Computed values

r²SCAN+rVV10 predicts that Fe4VSe5 [C2/m] has a magnetic moment of 0.0 μB/atom. r²SCAN+U predicts that SrAcFeTaO6 [P-1] has a magnetic moment of 0.0 μB/atom. r²SCAN+U predicts that tetragonal ThScMnO5 [I4mm] (remark: the magnetic order is undecided) has a magnetic moment of 0.5 μB/atom. r²SCAN predicts that Ba2Ru2ZnSb4 [P-4m2] has a magnetic moment of 0.0 μB/atom. r²SCAN+rVV10 gives MgGaAlSnAs4 [I-4] a magnetic moment of 0.0 μB/atom. r²SCAN+rVV10 predicts that monoclinic NiBi2S5 [C2/m] has a magnetic moment of 0.0 μB/atom. r²SCAN predicts that tetragonal PdMn2Cr [P4/mmm] has a magnetic moment of 1.0 μB/atom. r²SCAN predicts that monoclinic hafnium(IV) nitride [C2/m] has a magnetic moment of 0.0 μB/atom. r²SCAN+rVV10 predicts that trigonal palladium monocarbide [P3] (remark: the magnetic order is undecided) has a magnetic moment of 0.2 μB/atom. r²SCAN+U gives orthorhombic NaVSO4F2 [Pccn] a magnetic moment of 0.0 μB/atom. r²SCAN predicts that triclinic NbCu3BaO5 [P1] has a magnetic moment of 0.0 μB/atom. r²SCAN predicts that tetragonal calcium borohydride [P-4n2] has a magnetic moment of 0.0 μB/atom. r²SCAN predicts that orthorhombic Cr3NaK2H12 [Pmna] has a magnetic moment of 0.0 μB/atom. r²SCAN gives Ag2NbO3 [P-1] a magnetic moment of 0.0 μB/atom. r²SCAN predicts that Ta5CuC4 [P63/mmc] has a magnetic moment of 0.0 μB/atom. r²SCAN predicts that tetragonal Ni4Mn2Ba3As6 [I4/mmm] has a magnetic moment of 0.0 μB/atom.